Calculated properties

r2SCAN, with independent particles run on Pd₇Ga₂O₁₀ [P2/m], gap: HSE06, wavelength: 227, period: 118, width: 35, height: 176 finished: film n at 227 nm = 2.33, 227 nm k value of the film = 1.17